The $\mathrm{Sn_{Hf}}$–$\mathrm{V_{O}}$ center in monoclinic hafnium dioxide (ground-state configuration in each charge state) was studied in DD-r2SCAN (remark: its two charges lie on unlike sites or axes; not checked against measurements), where its transition level above valence band (+2/0) equals 3.51 eV, its pressure coefficient of the transition level's height above the valence band (+2/0) equals 0 meV/GPa and its pressure coefficient of the transition level's depth below the conduction band (+2/0) equals 8 meV/GPa.